r²SCAN+U predicts that CuO$_{5}$Zn$_{4}$ (space group #82) (remark: the magnetic order is undecided) has a lead of parallel spins over the best other order of 0.0 meV per magnetic atom.
r2SCAN meta-GGA predicts that AgCrP2S6 (space group P312) has a lead of parallel spins over the best other order of 1 meV per magnetic atom.
r2SCAN meta-GGA gives Co$_{4}$IrRh (space group #123) a lead of parallel spins over the best other order of 115 meV per magnetic atom.
r2SCAN meta-GGA gives In$_{5}$Li$_{5}$Ni$_{3}$O$_{15}$Zn$_{2}$ (space group #5) a lead of parallel spins over the best other order of -34 meV per magnetic atom.
r²SCAN+U gives NiO$_{5}$Pd$_{4}$ (space group #40) a lead of parallel spins over the best other order of -5 meV per magnetic atom.
r²SCAN+U gives iron(III) oxide (Fe$_{2}$O$_{3}$) (space group #12) a lead of parallel spins over the best other order of -250 meV per magnetic atom.
r2SCAN meta-GGA predicts that Li$_{3}$Mn$_{3}$Sn$_{2}$ (space group #65) has a lead of parallel spins over the best other order of -85 meV per magnetic atom.
r²SCAN+U gives LiNiSbO4 (space group Pmc21) a lead of parallel spins over the best other order of -2.1 meV per magnetic atom.
r²SCAN+U predicts that La3Ni2O7 (space group P21/m) has a lead of parallel spins over the best other order of -11 meV per magnetic atom.
r2SCAN meta-GGA predicts that Ba2Fe4OS5 (space group Pmc21) has a lead of parallel spins over the best other order of -182 meV per magnetic atom.
r2SCAN meta-GGA predicts that CrO$_{4}$W (space group #12) has a lead of parallel spins over the best other order of -38 meV per magnetic atom.
r²SCAN+U predicts that Cu$_{5}$O$_{8}$Pt$_{2}$Zn (space group #71) (remark: the magnetic order is undecided) has a lead of parallel spins over the best other order of -21 meV per magnetic atom.
r²SCAN+U predicts that FeGaO$_{6}$Rh$_{2}$ (space group #146) has a lead of parallel spins over the best other order of -2 meV per magnetic atom.
r2SCAN meta-GGA predicts that MnPd7 (space group P-6m2) has a lead of parallel spins over the best other order of 42 meV per magnetic atom.
r2SCAN meta-GGA predicts that Al$_{3}$Co$_{2}$Mn (space group #164) has a lead of parallel spins over the best other order of 9 meV per magnetic atom.
r2SCAN meta-GGA gives N$_{16}$W$_{4}$Y$_{7}$Zr (space group #2) a lead of parallel spins over the best other order of -13 meV per magnetic atom.
r2SCAN meta-GGA gives Co$_{3}$Mn (space group #139) a lead of parallel spins over the best other order of 251.2 meV per magnetic atom.
r2SCAN meta-GGA predicts that Mn$_{2}$NRu$_{6}$ (space group #164) has a lead of parallel spins over the best other order of -171 meV per magnetic atom.
r²SCAN+U gives BaFe$_{2}$Nb$_{2}$O$_{12}$Pb$_{3}$ (space group #102) a lead of parallel spins over the best other order of -13 meV per magnetic atom.
r2SCAN meta-GGA predicts that B$_{2}$Fe$_{2}$W (space group #127) has a lead of parallel spins over the best other order of -47 meV per magnetic atom.
HSE06 hybrid DFT gives Mn$_{3}$O$_{8}$Ta (space group #1) (remark: the magnetic order is undecided) a lead of parallel spins over the best other order of -12 meV per magnetic atom.
r²SCAN+U predicts that LaCu2O4 (space group C2/m) has a lead of parallel spins over the best other order of -14 meV per magnetic atom.